Q: What does DFT (r2SCAN) give for H substituting for O (site 2 of 3) in Al4CO4 (Cmc21) (1 in 16)?
A: The unit-cell edge length a is 5.774 angstrom, the b-axis length is 8.507 angstrom, the unit-cell parameter c is 9.075 angstrom, the ⟨d_NN⟩ (dopant site, 3-fold coordination) is 1.761 angstrom and the ΔV_atom/V_atom is 0.038 %.

Task: estimate the DFT (r2SCAN) result for Br substituting for Te in Li8N2Te (I41md) (1 in 4).
Answer: unit-cell edge length a 7.162 angstrom, unit-cell parameter c 10.34 angstrom, ⟨d_NN⟩ (dopant site, 12-fold coordination) 3.025 angstrom and ΔV_atom/V_atom 1.332 %

Task: estimate the DFT (r2SCAN) result for a sheet of NbW4S5Se5.
Answer: unit-cell edge length a 3.288 angstrom, b-axis length 28.47 angstrom and thickness between the outermost atoms 3.605 angstrom

Task: estimate the DFT (r2SCAN) result for Mg5Pd (P4/mmm).
Answer: unit-cell edge length a 3.235 angstrom and unit-cell parameter c 11.57 angstrom

Q: What does DFT (r2SCAN) give for Ba2NiSbO6 (Fm-3m)?
A: The unit-cell edge length a is 8.022 angstrom.

Task: estimate the DFT (PBEsol) result for Zr substituting for Gd in GdB4 (P4/mbm) (1 in 8).
Answer: unit-cell edge length a 7.064 angstrom, unit-cell parameter c 3.993 angstrom, ⟨d_NN⟩ (dopant site, 18-fold coordination) 2.783 angstrom and ΔV_atom/V_atom -1.227 %

Q: What does DFT (r2SCAN) give for Cd substituting for Sc (site 2 of 2) in Y2Sc4InN7 (R-3m) (1 in 12)?
A: The unit-cell edge length a is 3.304 angstrom, the unit-cell parameter c is 55.90 angstrom, the ⟨d_NN⟩ (dopant site, 6-fold coordination) is 2.437 angstrom and the ΔV_atom/V_atom is 0.852 %.

Task: estimate the DFT (r2SCAN) result for Ta6WMo5 (Immm).
Answer: unit-cell edge length a 4.558 angstrom, b-axis length 6.439 angstrom and unit-cell parameter c 13.62 angstrom

Task: estimate the DFT (r2SCAN) result for Pb at the Sn position (PbSn) in Pt2Sn3 (R-3c) (substitution level 1/18).
Answer: unit-cell edge length a 6.839 angstrom, unit-cell parameter c 17.08 angstrom, ⟨d_NN⟩ (dopant site, 4-fold coordination) 2.796 angstrom and ΔV_atom/V_atom 0.551 %

Q: What does DFT (r2SCAN) give for SrZn2F6 (C2/m)?
A: The unit-cell edge length a is 10.19 angstrom, the b-axis length is 4.010 angstrom and the unit-cell parameter c is 7.388 angstrom.

Q: What does DFT (r2SCAN) give for Ga2AsSb (Pmn21)?
A: The unit-cell edge length a is 4.174 angstrom, the b-axis length is 16.69 angstrom and the unit-cell parameter c is 5.896 angstrom.

Task: estimate the r2SCAN+D3(BJ) result for In2S3 (Pbam).
Answer: unit-cell edge length a 9.561 angstrom, b-axis length 13.19 angstrom, unit-cell parameter c 3.798 angstrom, volumetric mass density 4.518 g/cc, average distance from each atom to its closest neighbor 2.494 angstrom and average layer spacing d_avg 4.780 angstrom
Experimentally, In2S3 (β, I41/amd) has a density of 4.61 g/cm³.